DFT results

At the r2SCAN level, a Zn atom (bonded to 4 O; 3.81 Å from the defect) at an O vacancy (charge +2; the missing O was bonded to 1 Ga and 2 Zn; nearest metals Zn at 2.0 Å, Zn at 2.0 Å, Ga at 2.6 Å, Ga at 2.9 Å and In at 3.7 Å) in amorphous InGaZnO4 (remark: such values missed their lab check; a learned potential made the glass; includes a lasting rearrangement of the glass) shows a QCC C_Q for Zn-67 of -25.3 MHz and a ηQ of 0.62.